Computed values

a-InGaO (In:Ga = 1:5), Ga atom (bonded to 5 O at 1.86 to 2.21 Å), pristine structure from quench run 6 / LAK on r2SCAN geometries (remark: such values missed their lab check; a learned potential made the glass; the sign means little, as η is near 1) / quadrupole coupling C_Q of ⁷¹Ga: -20.5 MHz